Calculated properties

Hf2FeCu3Al2 [P3m1, #156]
functional: r²SCAN
ΔH_f: -0.24 eV per atom

MoCr2AlC2 [P63/mmc, #194]
functional: AM05
remark: doubtful: it includes the strain energy of another functional's geometry
ΔH_f: -0.08 eV per atom

La4Ga3 [R-3, #148]
functional: HSE
ΔH_f: -0.52 eV per atom

SrPd3Li2 [P6/mmm, #191]
functional: SCAN
ΔH_f: -0.56 eV per atom

Zr2WAl2 [P4/mbm, #127]
functional: GGA-PBEsol
ΔH_f: -0.22 eV per atom

Hf2TaS5Te [P3m1, #156]
functional: r2SCAN+D3(BJ)
ΔH_f: -1.47 eV per atom

Cs3KAg2Sb2 [Pm]
functional: TPSS
ΔH_f: -0.36 eV per atom

Ag6BiPS6 [R3, #146]
functional: GGA-PBEsol
ΔH_f: -0.12 eV per atom

K2H2Te [C2/c, #15]
functional: HSE
ΔH_f: -0.68 eV per atom

NbPt6Sn [P4/mmm, #123]
functional: AM05
remark: doubtful: it includes the strain energy of another functional's geometry
ΔH_f: -0.50 eV per atom

Cr5Co [Cmmm, #65]
functional: PET-OMat-S (machine-learned potential)
ΔH_f: 0.09 eV per atom

Cu2TiS2Te [Imm2, #44]
functional: r²SCAN
ΔH_f: -0.68 eV per atom

Cu5Ni3 [Cmmm, #65]
functional: r²SCAN
ΔH_f: 0.05 eV per atom

Au2Pd2SnBi [Cmcm, #63]
functional: r²SCAN
ΔH_f: -0.20 eV per atom

MgCdBe2Se4 [P3m1]
functional: SevenNet-l3i5+D3(BJ) (machine-learned potential)
ΔH_f: -0.73 eV per atom

Mg4Rh2IrAu [R-3m, #166]
functional: SevenNet-0 (machine-learned potential)
ΔH_f: -0.48 eV per atom